r2SCAN meta-GGA run on Nb2GaC MAX phase in P63/mmc, (10-10) surface, ending in half a plane of C over Nb2Ga finished: vertical relaxation of surface carbon (negative towards the centre of the slab) = -0.19 Å
r2SCAN meta-GGA run on Ir₃Ge₇ in Im-3m, cubic, (1 0 0) facet, a half-occupied layer of Ge termination above IrGe₄ finished: vertical relaxation of surface germanium (negative towards the centre of the slab) = 0.24 Å
r2SCAN meta-GGA run on MnAl6 in Cmcm, (110) surface, ending in Al over 2 Al finished: vertical relaxation of surface aluminum (negative towards the centre of the slab) = -0.25 Å
r2SCAN+rVV10 run on LaAsTe in Pnma, orthorhombic, (1 0 1) facet, LaTe termination above Te finished: vertical relaxation of surface lanthanum (negative towards the centre of the slab) = -0.28 Å, vertical relaxation of surface tellurium (negative towards the centre of the slab) = 0.10 Å
r2SCAN meta-GGA run on Pr₃InO in Pm-3m, cubic, (1 1 0) facet, a half-occupied layer of Pr termination above PrInO finished: vertical relaxation of surface praseodymium (negative towards the centre of the slab) = -0.13 Å
r2SCAN meta-GGA run on paralstonite barium calcium carbonate, (10-10) facet, O termination above O and Ca finished: vertical relaxation of surface oxygen (negative towards the centre of the slab) = -0.21 Å
r2SCAN meta-GGA run on LaAuSn in P6₃mc, hexagonal, (10-10) facet, AuSn termination above 2 La finished: vertical relaxation of surface gold (negative towards the centre of the slab) = -0.27 Å, vertical relaxation of surface tin (negative towards the centre of the slab) = 0.05 Å
r2SCAN meta-GGA run on HoWB₄ in Pbam, orthorhombic, (2 1 1) facet, HoWB₄ termination above HoWB₄ finished: vertical relaxation of surface holmium (negative towards the centre of the slab) = 0.00 Å, vertical relaxation of surface tungsten (negative towards the centre of the slab) = -0.17 Å
r2SCAN meta-GGA run on delafossite AgRhO2 in R-3m, (01-12) surface, ending in O over AgRh finished: vertical relaxation of surface oxygen (negative towards the centre of the slab) = -0.11 Å
r2SCAN meta-GGA run on SrMgPt in Pnma, orthorhombic, (1 0 0) facet, Sr termination above Mg finished: vertical relaxation of surface strontium (negative towards the centre of the slab) = -0.11 Å
r2SCAN+rVV10 run on Sm(NH₂SO₃)₃·H₂O in P-1, triclinic, (0 1 0) facet, H termination above N finished: vertical relaxation of surface hydrogen (negative towards the centre of the slab) = -0.03 Å
r2SCAN meta-GGA run on Cu₂FeSnS₄ (CFTS) in P-42m, tetragonal, (1 1 0) facet, a half-occupied layer of Cu termination above S finished: vertical relaxation of surface copper (negative towards the centre of the slab) = -1.21 Å
r2SCAN meta-GGA run on LaPtIn in P-62m, (10-10) surface, ending in La over Pt finished: vertical relaxation of surface lanthanum (negative towards the centre of the slab) = -0.21 Å
r2SCAN meta-GGA run on γ-Ti3O5 in C2/c, (001) surface, ending in half a plane of Ti over O, O, Ti and O finished: vertical relaxation of surface titanium (negative towards the centre of the slab) = -0.27 Å
r2SCAN meta-GGA run on NaAlF4 in Cmcm, (100) surface, ending in NaAlF4 over NaAlF4 finished: vertical relaxation of surface aluminum (negative towards the centre of the slab) = -0.12 Å, vertical relaxation of surface sodium (negative towards the centre of the slab) = -0.15 Å
r2SCAN+rVV10 run on PbTe3 in P4/mmm, (111) surface, ending in half a plane of PbTe over 2 Te finished: vertical relaxation of surface lead (negative towards the centre of the slab) = -0.13 Å, vertical relaxation of surface tellurium (negative towards the centre of the slab) = -0.04 Å
r2SCAN meta-GGA run on CaRuO4 in Pbcn, (001) surface, ending in O over O finished: vertical relaxation of surface oxygen (negative towards the centre of the slab) = -0.20 Å
r2SCAN meta-GGA run on ScTiRu₂ in Fm-3m, cubic, (1 0 0) facet, a half-occupied layer of Ru termination above ScTi finished: vertical relaxation of surface ruthenium (negative towards the centre of the slab) = -0.27 Å